DFT results

We ran r2SCAN on Cr1 N1 (P6₃/mmc) (-2% uniaxial strain along [1-100]) and found that its cell parameter a is 2.650 angstrom, its c lattice constant is 10.31 angstrom, its crystal density is 6.907 g cm⁻³, its mean NN distance is 1.992 angstrom, its minimum distance from Cr to its nearest neighbors is 1.986 angstrom and its longest center-to-vertex distance in the Cr coordination polyhedron is 2.021 angstrom. When unstrained Cr1 N1 (NaCl type, Fm-3m) is measured, the density is 6.1 g/cm³ (X-ray density, X-ray powder diffraction).
When Sn2 Sr3 Zn2 (Immm) (-3% biaxial strain in the (001) plane) is calculated with BEEF-vdW, the atomic volume is 31 A^3/atom.
When Re3 Si1 (Pm3̄n) is calculated with MACE-MPA-0 (machine-learned potential), the atomic volume is 14 A^3/atom.
When Ag2 Au1 F6 Ga1 (C2/m) is calculated with PET-MAD-S 1.6 (machine-learned potential), the G_H is 18.23 GPa, the Hill-averaged Young's modulus is 49.42 GPa, the polycrystalline Poisson's ratio ν (Hill average) is 0.355, the longitudinal sound speed in the polycrystalline material is 3.384 km s⁻¹, the isotropic aggregate V_S is 1.604 km s⁻¹ and the elastic Debye temperature θ_D is 223.1 K.